compound	symmetry	method	result
HfCu$_2$Al$_5$	I4/mmm	r²SCAN	N(E$_F$) including spin-orbit coupling 0.25 per eV per atom; atomization energy per atom with SOC 4.29 eV atom⁻¹
HfTaFeCo	F$\bar{4}$3m	r²SCAN	N(E$_F$) including spin-orbit coupling 0.50 per eV per atom; atomization energy per atom with SOC 5.89 eV atom⁻¹
La$_4$RuPt	C2/c	r²SCAN	N(E$_F$) including spin-orbit coupling 0.93 per eV per atom; atomization energy per atom with SOC 5.01 eV atom⁻¹
Y2Ir2Sn	Immm	r²SCAN	N(E$_F$) including spin-orbit coupling 0.59 per eV per atom
Zr$_4$PtAu$_3$	Cm	r²SCAN	N(E$_F$) including spin-orbit coupling 0.76 per eV per atom
RhPd$_2$Pt$_6$	C2/m	r²SCAN	N(E$_F$) including spin-orbit coupling 1.32 per eV per atom
Ni$_{14}$GaSn	P4/mmm	r²SCAN	N(E$_F$) including spin-orbit coupling 1.09 per eV per atom
ScHf$_2$Co$_4$Si$_4$	Immm	r²SCAN	N(E$_F$) including spin-orbit coupling 0.45 per eV per atom; atomization energy per atom with SOC 5.58 eV atom⁻¹
Ba$_2$Pd$_6$SbTe	C2/m	r²SCAN	N(E$_F$) including spin-orbit coupling 0.33 per eV per atom
TaV$_2$P	Cmcm	r²SCAN	N(E$_F$) including spin-orbit coupling 0.49 per eV per atom; atomization energy per atom with SOC 5.81 eV atom⁻¹
La$_5$Bi$_2$Sb$_2$	Cmce	r²SCAN+rVV10	N(E$_F$) including spin-orbit coupling 0.84 per eV per atom
Hf$_4$MnRu$_5$	P4/mmm	r²SCAN	N(E$_F$) including spin-orbit coupling 0.38 per eV per atom; atomization energy per atom with SOC 6.49 eV atom⁻¹